Computed values

rev-vdW-DF2 run on COH on Rh(111) with 6.0 preadsorbed O atoms per nm², 1.01 nm² cell (remark: this method missed its lab check on clean surfaces) finished: formation energy (against CH4(g), H2O(g) and H2(g)) = 1.01 eV, change in adsorption energy from the clean surface (positive if weaker) = 0.17 eV
RPBE//rev-vdW-DF2 run on decomposition of adsorbed SiHOCH(CH2N(CH3)2)(CH3) to adsorbed dmap and SiH on Ni-terminated δ-phase Ni2Si(100) (lattice parameters b < a < c), dmap: 1-dimethylamino-2-propoxide (remark: not checked against measurements) finished: reaction energy (each species adsorbed separately) = 0.19 eV
rev-vdW-DF2 run on cyclo[CH(CH2CH3)CH2CH2CH2CH2] adsorbed on Al/Ni-terminated NiAl(110) finished: zero-point energy change on adsorption = -0.02 eV, net Bader charge on the adsorbate = -0.10 e, work function change on adsorption (one adsorbate per 0.94 nm²) = -0.29 eV, highest harmonic wavenumber of the adsorbate = 3002 cm-1
HSE06 run on 4H-SiC (P63mc), interstitial S, in the lowest form on its migration path (remark: a rival form or path lies close; not checked against measurements) finished: relaxation volume (charge 0) = 17.8 Å³
LDA run on o-HfO2 (Pca2₁, polar) with 1.56% of O sites vacant and uncompensated, clamped to the polar phase's (001) plane at +2% biaxial strain, in its own lowest orientation, Hf32O63 cell (remark: not checked against measurements) finished: shortest edge of the pseudocubic cell = 4.907 Å, middle edge of the pseudocubic cell = 5.076 Å, longest edge of the pseudocubic cell = 5.285 Å
r2SCAN+rVV10 run on clean Ge(001)-(2×1), reaction SiH3Cl(g) → SiH2Cl* + H* (dissociative adsorption) at the two atoms of one dimer (bare Ge and bare Ge), 2.56 nm² cell finished: length of the new Si-Ge bond in the product = 2.37 Å, length of the new H-Ge bond in the product = 1.54 Å
r²SCAN run on amorphous InGaZnO4, Zn atom (bonded to 4 O; to 5 O without the defect; 1.90 Å from the defect) at an O vacancy (charge 0; the missing O was bonded to 1 In and 3 Zn; nearest metals Zn at 1.7 Å, Zn at 1.9 Å, In at 2.0 Å, Zn at 2.5 Å and Ga at 3.5 Å) (remark: such values missed their lab check; a learned potential made the glass; it may ionize in a larger cell) finished: quadrupole coupling C_Q of ⁶⁷Zn = 31.8 MHz, field-gradient asymmetry η = 0.27
CCSD(T)//ωB97X-D3(BJ) run on gas-phase dissociative ionization e⁻ + SiEtF → SiEt + F⁺ + 2 e⁻ (remark: not checked against measurements) finished: thermochemical threshold energy at 0 K = 23.63 eV